Computed values

| formula | symmetry | system | theory | remark | result |
|---|---|---|---|---|---|
| Sn(NMe2)4 adsorbed on hydroxylated monoclinic HfO2(-111), with 2.3 terminal OH, 2.3 bridging OH and 2.3 H2O per nm² | - | coverage 0.76 per nm², intact | r2SCAN+rVV10 | not checked against measurements; at best metastable, as a reacted form is lower in r2SCAN+rVV10; a bond of the surface opens | adsorption energy (negative if bound) -1.61 eV |
| bare (010) surface of NiSi (space group Pnma, b < a and b < c) | - | surface Si atom (bonded to 4 Ni and Si, and to N of the adsorbate; level with the adsorbate-free surface's top heavy atom) beside intact adsorbed NH3, coverage 0.89 per nm² | r2SCAN on r2SCAN+rVV10 geometries | the thin slab distorts; the surface is metastable, as it has a lower form | atoms-in-molecules (AIM) charge on Si in the ground state 0.72 e; net Bader charge of the core-ionized silicon atom, core-hole charge included -0.02 e |
| amorphous InGaZnO4 of low density (5.53 g/cm³) | - | O atom (bonded to 2 In and 2 Zn; 3.62 Å from the defect) at an O vacancy holding one H (charge -1; as H on metal; the missing O was bonded to 1 Ga and 2 Zn; nearest metals Ga at 1.6 Å, Zn at 2.4 Å, Zn at 2.8 Å, Zn at 3.3 Å and Ga at 3.3 Å) | r²SCAN | such values missed their lab check; a learned potential made the glass; metals trap two of the electrons, and in HSE06 such forms are almost never as stable as charge +1 | NQCC C_Q for ¹⁷O 1.23 MHz; asymmetry parameter of the nuclear quadrupole interaction 0.18 |
| interstitial O2 in amorphous In-Ga-O (In:Ga = 3:1) | - | at a site beside a void where it rests at charge 0 as a triplet O2 molecule, with O bonded to no metal, and O bonded to In at 2.49 Å | HISS | a learned potential made the glass; not checked against measurements, and a related check on crystals missed; one site in one model | (0/2-) defect level below the bottom of the conduction band 0.56 eV; (0/1-) defect level below the bottom of the conduction band 0.78 eV; (1-/2-) defect level below the bottom of the conduction band 0.33 eV |
| hydroxylated wurtzite ZnO(0001) (5.6 bridging OH/nm²) | - | C atom (in C6H6N; bonded to H and 2 C; one of 5 alike) of the adsorbed product of the step OH* + aniline → NHPh* + H2O, coverage 0.92 per nm² | HSE06 ΔSCF on r2SCAN+rVV10 geometries | the slab has an unscreened polarization field; the slab's own field lowers the top's lines by roughly 0.2 eV against the substrate's; the product may have lower forms | C 1s core-electron binding energy (CEBE) from the adsorbate-free substrate's vacuum level on a scale anchored to one measured line 287.50 eV |
| gas-phase reaction AlH2Cp → AlH2 + Cp | - | - | a collision-limit estimate on ωB97M(2)//PBE0-D3(BJ) with Lindemann falloff | not checked against measurements | log10 of the upper-bound rate coefficient in s⁻¹ (300 °C, 100 Pa N2 buffer gas) -12.5 |
| gas-phase dissociative ionization e⁻ + InMe3(CO) → InMe2(CO)⁺ + CH3 + 2 e⁻ | - | - | r2SCAN-D4//ωB97X-D3(BJ) | not checked against measurements | thermodynamic threshold energy at 0 K 8.11 eV |
| CHCOH(ads) → CCOH(ads) + H(ads) on the Cu(111) surface | - | - | rev-vdW-DF2 | this method missed its lab check | activation energy from the adsorbed reactant 1.77 eV; energy of the activated complex relative to the reactant in the gas phase -0.19 eV |
| Ti2N | P4_2/mnm | vacancy-mediated migration of Mn, on Ti's site, paired with a vacancy of Ti | optB86b-vdW on r2SCAN geometries | the same calculation in r2SCAN missed its lab check | diffusion activation energy at constant vacancy concentration 1.89 eV |
| the reaction Mo(CO)2* → Mo(CO)* + CO* on Mo/N-terminated β-Mo2N(001) | - | - | r2SCAN+rVV10//rev-vdW-DF2 | the same calculation in rev-vdW-DF2 missed its lab check; the surface itself rearranges; the saddle has no imaginary mode on a rigid slab | activation energy from the adsorbed reactant 1.04 eV |
| gas-phase dissociative ionization e⁻ + SnH3(OMe) → SnH2(OMe) + H⁺ + 2 e⁻ | - | - | ωB97M-V//ωB97X-D3(BJ) | not checked against measurements | thermodynamic threshold energy at 0 K 16.58 eV |
| transition state in the aqueous cleavage of the Si-O bond of Si(CH3)3-OSi(OH)3 (a cluster model of a silylated oxide or low-k film) by water (helped by F⁻) | - | 3 further explicit waters, etchant at 1 mol/L, direct path with no adduct; at this point: Si-O forms, Si-O breaks and H transfer | B3LYP-D4/C-PCM | - | distance between the central Si and the leaving O 2.306 Å; magnitude of the imaginary wavenumber 99 cm-1; forming Si–O bond distance 1.814 Å; angle between the incoming and leaving groups at the reaction center 176 ° |